CdHgTe2 in P3m1, -1% biaxial strain in the (0001) plane; PBEsol; elastic strain energy 1.813 meV per atom; half-trace of the in-plane stress tensor (compression negative) -0.779 GPa
TiTa in #65, -2.4% [100] uniaxial strain, lateral dimensions fixed; EAM (force field); elastic strain energy 5.422 meV per atom; uniaxial stress (tension positive) -4.073 GPa
Ag2Cd in #71, under biaxial strain of -2.4% in the (001) plane; PBE (remark: doubtful); elastic strain energy 7.167 meV per atom
WMoS4 in #160, uniaxially strained by +1.5% along [1-100]; PBE+D3(BJ); elastic strain energy 2.577 meV per atom; uniaxial stress (tension positive) 3.275 GPa
RhPtO4 in #65, +1.5% [010] uniaxial strain, lateral dimensions fixed; PBEsol; elastic strain energy 2.789 meV per atom; uniaxial stress (tension positive) 6.132 GPa
RuPtGeSi in #4, +3% equibiaxial strain in (010), other strain components zero; PBE; elastic strain energy 30.09 meV per atom; half-trace of the in-plane stress tensor (compression negative) 10.42 GPa
wurtzite gallium arsenide, uniaxially strained by -0.75% along [0001]; MACE-MPA-0+D3(BJ) (machine-learned potential); elastic strain energy 0.586 meV per atom; uniaxial stress (tension positive) -1.096 GPa
zincochromite (zinc chromite), +2.4% equibiaxial strain in (001), other strain components zero; optB86b-vdW+U (remark: not the ground state; doubtful: it includes the strain energy of another functional's geometry); elastic strain energy -0.101 meV per atom
H4NF in P63mc, +0.5% biaxial strain in the (0001) plane; PET-OMat-S (machine-learned potential); elastic strain energy 0.058 meV per atom; half-trace of the in-plane stress tensor (compression negative) 0.188 GPa
Hg2SSe in #156, +2.4% equibiaxial strain in (0001), other strain components zero; r2SCAN; elastic strain energy 10.95 meV per atom; half-trace of the in-plane stress tensor (compression negative) 2.585 GPa
Tl3ClBr2 in #187, +2.4% equibiaxial strain in (0001), other strain components zero; PET-MAD-S 1.6 (machine-learned potential); elastic strain energy 4.478 meV per atom; half-trace of the in-plane stress tensor (compression negative) 0.793 GPa
SnCdSe2 in #123, uniaxially strained by -2.4% along [001]; PET-OMAD-S (machine-learned potential); elastic strain energy 5.492 meV per atom; uniaxial stress (tension positive) -3.120 GPa
Hf2NbMoN4 in #156, +1.6% equibiaxial strain in (0001), other strain components zero; PET-OMat-S (machine-learned potential); elastic strain energy 9.469 meV per atom; half-trace of the in-plane stress tensor (compression negative) 8.122 GPa
MgZnO2 in R-3m, +2% uniaxial strain along [0001], other dimensions held; r2SCAN; elastic strain energy 3.994 meV per atom; uniaxial stress (tension positive) 6.697 GPa
GeSiO4 in #65, +2.4% [001] uniaxial strain, lateral dimensions fixed; rigid-ion Morse (force field); elastic strain energy 8.598 meV per atom; uniaxial stress (tension positive) 12.48 GPa
Hf2TiSnS8, free-standing 2D crystal, uniaxial strain ε_yy = +0.5%, y in-plane and ⊥ shortest lattice vector; PBEsol; elastic strain energy 0.167 meV per atom; σ_2D (uniaxial, tensile positive) 0.345 N/m
cubic SrVO3 in #221, under biaxial strain of +2.4% in the (110) plane; SevenNet-0 (machine-learned potential); elastic strain energy 7.502 meV per atom; half-trace of the in-plane stress tensor (compression negative) 4.365 GPa
LaIr3Si2 in P6/mmm, -2% biaxial strain in the (0001) plane; PBE; elastic strain energy 15.46 meV per atom; half-trace of the in-plane stress tensor (compression negative) -7.383 GPa
InGaPSb in Pmm2, +1.2% biaxial strain in the (100) plane; vdW-DF-cx; elastic strain energy 2.804 meV per atom; half-trace of the in-plane stress tensor (compression negative) 1.352 GPa
MgAg in #166, -4.5% equibiaxial strain in (0001), other strain components zero; EAM (force field) (remark: doubtful: it relaxed to a cell whose proportions differ from the given one's by over 8%); elastic strain energy 47.45 meV per atom; half-trace of the in-plane stress tensor (compression negative) -10.16 GPa
sphalerite-type cadmium selenide, uniaxially strained by +3% along [001]; PBE; elastic strain energy 2.022 meV per atom; uniaxial stress (tension positive) 0.805 GPa
WMoO6 in P21, -1.5% uniaxial strain along [010]; PET-MAD-S 1.6 (machine-learned potential); elastic strain energy 1.605 meV per atom; uniaxial stress (tension positive) -1.684 GPa
Pt2AuAg in #10, under biaxial strain of +0.75% in the (001) plane; PET-OMat-S (machine-learned potential); elastic strain energy 1.626 meV per atom; half-trace of the in-plane stress tensor (compression negative) 2.050 GPa
WMo7N8 in P-6m2, -2% uniaxial strain along [1-100]; PBEsol; elastic strain energy 7.251 meV per atom; uniaxial stress (tension positive) -11.66 GPa
CaHfTa2O8 in #3, uniaxially strained by -0.8% along [001]; PBE; elastic strain energy 0.512 meV per atom; uniaxial stress (tension positive) -1.503 GPa
YScAl2N4 in #25, -2.25% equibiaxial strain in (100), other strain components zero; PET-OMAD-S (machine-learned potential); elastic strain energy 18.47 meV per atom; half-trace of the in-plane stress tensor (compression negative) -12.87 GPa
Ti2TaWAl8 in Imm2, +1.5% uniaxial strain along [100]; PET-OMat-S (machine-learned potential); elastic strain energy 1.209 meV per atom; uniaxial stress (tension positive) 1.597 GPa
HfZrCl8 in #3, under biaxial strain of +1.5% in the (001) plane; optB88-vdW; elastic strain energy 1.546 meV per atom; half-trace of the in-plane stress tensor (compression negative) 0.589 GPa
Tl2BiSbTe4 in #12, uniaxially strained by -0.75% along [100]; PBE; elastic strain energy 0.201 meV per atom; uniaxial stress (tension positive) -0.207 GPa
HfZr2TaO8 in #115, under biaxial strain of -1% in the (100) plane; PET-OMAD-S (machine-learned potential); elastic strain energy 2.417 meV per atom; half-trace of the in-plane stress tensor (compression negative) -3.560 GPa
Al2O3 in R3m, +2.4% uniaxial strain along [0001], other dimensions held; PET-MAD-S 1.6+D3(BJ) (machine-learned potential); elastic strain energy 6.722 meV per atom; uniaxial stress (tension positive) 9.689 GPa
hexagonal tungsten carbide, -3% equibiaxial strain in (0001), other strain components zero; PET-OMat-S (machine-learned potential); elastic strain energy 57.63 meV per atom; half-trace of the in-plane stress tensor (compression negative) -31.23 GPa